DFT results

Within r2SCAN, orthorhombic sodium tantalate [Pnma] is found to have a calculated direct gap E_g,dir with spin-orbit coupling included of 3.12 eV. Experimentally, it has a band gap of 4.0 eV (perovskite, approximate).